formula, system, functional, remark, ⟨d⟩ of the stretching bonds [angstrom]
clean Si(001)-2×1, "band of the As-H stretch of AsH2 bonded to Si (2 modes per cell) at the reacting site after the step AsH3(g) → AsH2* + H* (at the two atoms of one dimer (bare Si and bare Si)), 2.4 nm² cell", PBEsol, the product may have lower forms, 1.539
amorphous SiO2 with 4.1 OH per nm², "band of the O-H stretch of OH bonded to Si (2 modes per cell) at the reacting site before the step O-H* + SiMe3Cl → O-SiMe2Cl* + CH4, 1.5 nm² cell", rev-vdW-DF2, "one small patch, and a learned potential made the glass", 0.970
β-Si3N4(0001) with 6.0 NH2 and 6.0 NH per nm², "band of the symmetric N-H stretch of weakly hydrogen-bonded NH2 bonded to Si (5 modes per cell) at the reacting site before the step Mo(CO)6 → Mo(CO)5* + CO, 1.5 nm² cell", PBEsol, -, 1.023
"AlN(10-10), with one NH2 on each top Al and one H on each top N", "band of the antisymmetric N-H stretch of weakly hydrogen-bonded NH2 bonded to Al (one mode per cell) at the reacting site after the step N-H* + Hf(NMe2)4 → N-Hf(NMe2)3* + HNMe2, 0.9 nm² cell", rev-vdW-DF2, the product may have lower forms, 1.023
"Ge(100)-(2×1), with one H on each dimer atom", "band of the Ge-Si stretch of Si bonded to three C and Ge (mixed with the motion of the slab's own bonds; one mode per cell) at the reacting site after the step Ge-H* + SiMe3(NMe2) → Ge-SiMe3* + HNMe2, 1.3 nm² cell", PBEsol, the product may have lower forms, 2.410